| crystal | theory | closest Nb-Nb approach [Å] |
|---|---|---|
| Σ21 (4-21)[11-2] symmetric tilt grain boundary in bcc Nb | r2SCAN | 2.48 |